Simulation summary

Calculations on P on N's site next to interstitial Ga in wurtzite GaN [P63mc] (charge +3, Cs symmetry) with PBEsol at r2SCAN's lattice yield an average P–Ga bond length over 4 bonds to the defect P of 2.264 Å.